bare W(110), reaction MoOCl4 → MoOCl3* + Cl* at a full inhibitor layer of (dimethylamino)trimethylsilane (bound by SiMe3(NMe2) → SiC5H14N* + ½ H2; 2.0 per nm²), 1.48 nm² cell, gas at 10 Pa by transition-state theory on optB88-vdW//r²SCAN+rVV10 (remark: not checked against measurements; the inhibitors move aside, over an unknown barrier; with estimated vibrations) → Arrhenius activation energy of the reaction from the adsorbed state (400 °C) 0.57 eV, log10 of the rate constant of the reaction from the adsorbed state in s⁻¹ (400 °C) 8.9, log10 of the forward rate per site in s⁻¹, ignoring the reverse reaction (400 °C) 4.1
amorphous SiO2 with 4.1 OH per nm², reaction OH* + HexSH → C6H13S* + H2O (HexSH = hexanethiol), 1.45 nm² cell, gas at 10 Pa by transition-state theory on r²SCAN+rVV10 (remark: this method missed its lab check on sticking probabilities; one patch of a glass that a learned potential made; the slab has a lower form) → Arrhenius activation energy of the reaction from the adsorbed state (250 °C) 1.60 eV, log10 of the prefactor of the reaction from the adsorbed state in s⁻¹ (250 °C) 12.3, log10 of the rate constant of the reaction from the adsorbed state in s⁻¹ (250 °C) -3.0, log10 of the reverse rate constant in s⁻¹ (250 °C) 5.5, log10 of the reaction probability per collision (250 °C) -12.0
a-Si3N4 with 4.3 NH2/nm² and 4.3 NH/nm², reaction N-H* + Ru(EtCp)2 → N-Ru(EtCp)* + EtCpH (Ru(EtCp)2 = bis(ethylcyclopentadienyl)ruthenium) at a full inhibitor layer of hexafluoroacetylacetone (enol) (bound by Hhfac + NH2* → C5HO2F6* + NH3; 1.7 per nm²), 1.16 nm² cell, gas at 10 Pa by transition-state theory on optB88-vdW//r²SCAN+rVV10 (remark: not checked against measurements; its edge-sharing tetrahedra may be unusually reactive; one patch of a glass that a learned potential made; the slab has a lower form; with estimated vibrations) → Arrhenius activation energy of the reaction from the adsorbed state (250 °C) 2.98 eV, log10 of the rate constant of the reaction from the adsorbed state in s⁻¹ (250 °C) -15.8, log10 of the reverse rate constant in s⁻¹ (250 °C) 8.8, Arrhenius activation energy of desorption of the gaseous product (250 °C) 1.34 eV, log10 of the rate constant of desorption of the gaseous product in s⁻¹ (250 °C) 5.5, log10 of the reaction probability per collision (250 °C) -29.8
amorphous HfO2 with 6.7 OH per nm², reaction O-H* + Ru(dmpd)2 → O-Ru(dmpd)* + Hdmpd (Ru(dmpd)2 = bis(2,4-dimethylpentadienyl)ruthenium), 1.19 nm² cell, gas at 10 Pa by transition-state theory on r²SCAN+rVV10 (remark: this method missed its lab check on sticking probabilities; an approximate top, which may be no true saddle; one patch of a glass that a learned potential made; the saddle may be that of another motion) → Arrhenius activation energy of the reaction from the adsorbed state (250 °C) 1.47 eV, log10 of the prefactor of the reaction from the adsorbed state in s⁻¹ (250 °C) 12.5, log10 of the rate constant of the reaction from the adsorbed state in s⁻¹ (250 °C) -1.6, log10 of the reverse rate constant in s⁻¹ (250 °C) 8.9, log10 of the reaction probability per collision (250 °C) -6.3